Calculated properties

Calculations on a Ti atom (bonded to 4 N at 2.05 to 2.11 Å and 1 O at 2.23 Å; bonded to the added N; in the electrode's outer plane) at interstitial N (1.4 Å outside the electrode's outer plane) in a stack of TiN(111)/m-HfO2(001)/TiN(111) stack with r²SCAN ΔSCF (remark: atoms' shifts narrowly missed their lab check; one small model of the interface) yield an EB(Ti 2p, with defect) − EB(Ti 2p, same atom without defect) of 0.11 eV.